DFT results

crystal; space group; case; functional; frequency at 50% cumulative lattice thermal conductivity [cm-1]; frequency at 90% cumulative lattice thermal conductivity [cm-1]
zircon-type TbPO₄; -; 300 K; DFT (r2SCAN); 72; 159
La₂Se₃; Pnma; 600 K; r2SCAN+rVV10; 51; 118
AlSr₃As₃; Cmce; 300 K; r2SCAN+rVV10; 36; 101
Ge₂SbS₃; P2₁/m; 600 K; r2SCAN+rVV10; 49; 126
Mg2OSe; Pmmn; at 300 K; DFT (r2SCAN); 90; 351
NbTaO₂N₂; C2/m; 600 K; DFT (r2SCAN); 65; 342
MgSrBaSi₂O₇; P2₁; 600 K; DFT (r2SCAN); 49; 476
NpKN₂; C2/m; 300 K; DFT (r2SCAN); 76; 156
ordered MoTe₀.₅Se₁.₅; P-6m2; 300 K; r2SCAN+rVV10; 64; 120
Sc2O3; R-3c; at 600 K; DFT (r2SCAN); 101; 288
antifluorite Mg₂Ge; -; 300 K; DFT (r2SCAN); 102; 219
LaKSiSe₄; P2₁; 600 K; r2SCAN+rVV10; 25; 137
8H-ZnS; P6₃mc; 600 K; DFT (r2SCAN); 49; 109
SnGeO₃; C2/c; 300 K; DFT (r2SCAN); 49; 262
schafarzikite-type MnSb₂O₄; -; 300 K; r2SCAN+U; 39; 207
CrAl₃Zn₂O₈; R-3m; 600 K; r2SCAN+U; 95; 293